We ran optB88-vdW on rev-vdW-DF2 geometries on an ordered monolayer of the amine C8H19N (R-NH2 → RNH2*, R = octyl) on bare Cu(111) (remark: this kind of calculation missed its lab check; at one density or more, not every molecule is bonded to the surface) and found that its surface coverage that minimizes the energy per molecule (out of 3.64, 4.55 and 5.21) is 3.64 molecules/nm².
When an ordered monolayer of the carboxylic acid C19H38O2 (R-COOH → RCOO* + H*, R = octadecyl, H* on a surface anion) on unmodified HfO₂(001) in the monoclinic phase is calculated with optB88-vdW on rev-vdW-DF2 geometries (remark: this kind of calculation missed its lab check; at one density or more, includes a rearrangement of the surface), the coverage Γ with the lowest energy per adsorbed molecule (2.53 or 3.79) is 2.53 molecules/nm².